compound  space group  case  functional  remark  formation energy [eV]
Al2Cu2PtRhTi2  #115  neutral Rh-on-Al antisite, 32-atom supercell, elemental reference states  PET-OMat-S (machine-learned potential)  -  1.3
HfTaS2Te2  P3m1  neutral Ta interstitial, 24-atom cell, from the pure elements  rev-vdW-DF2  -  0.8
CuNi6Ge  #187  neutral interstitial He atom, 24-atom supercell, elemental reference states  N12  doubtful: it includes the strain energy of another functional's geometry  4.1
ZnAuCa4  #123  neutral interstitial Ar atom, 24-atom supercell, elemental reference states  DFT-r2SCAN  -  2.6
AgIrBa2N  #123  neutral Ir vacancy, 30-atom supercell, elemental reference states  PET-OMAD-S (machine-learned potential)  -  2.2
MgHfPt14  P4/mmm  neutral Hf-on-Pt antisite (site 1 of 5), 32-atom cell, from the pure elements  DFT-HSE06  doubtful: it includes the strain energy of another functional's geometry  -4.5
Sb2STe2  #2  neutral S-on-Sb antisite (next to 2 S and 4 Te), 30-atom supercell, elemental reference states  rev-vdW-DF2  -  1.0
Sn3PbSe4  #65  neutral interstitial O atom, 32-atom supercell, elemental reference states  DFT (LDA)  doubtful: it includes the strain energy of another functional's geometry  -0.9
CuAgIrY3Mg3  #143  neutral interstitial C atom, 27-atom supercell, elemental reference states  DFT-r2SCAN  -  0.4
Al2ScN3  #187  neutral Al vacancy (site 3 of 3), 48-atom supercell, elemental reference states  DFT-HSE06  doubtful: it includes the strain energy of another functional's geometry  8.4
In3Al3As2Sb4  Cm  neutral Al vacancy (next to 2 As and 2 Sb), 36-atom cell, from the pure elements  DFT-r2SCAN  doubtful  2.4
AlGa7Se6S2  #156  neutral Se vacancy (site 6 of 6), 48-atom supercell, elemental reference states  r2SCAN+D3(BJ)  -  3.1
Pt3Ag2  R-3m  neutral Pt vacancy (next to 6 Ag and 6 Pt), 35-atom cell, Pt-rich  DFT-r2SCAN  -  1.6
Li4NaNBr2  #166  neutral Li vacancy (6-fold site), 32-atom supercell, elemental reference states  DFT-r2SCAN  -  1.4
CrTi3N4  #47  neutral Ti vacancy (site 2 of 2), 32-atom supercell, elemental reference states  DFT-HSE06  doubtful: it includes the strain energy of another functional's geometry  2.9
Al2WTa5C4  #164  neutral W-on-Ta antisite (site 3 of 3), 48-atom supercell, elemental reference states  OFR2  doubtful: it includes the strain energy of another functional's geometry  1.9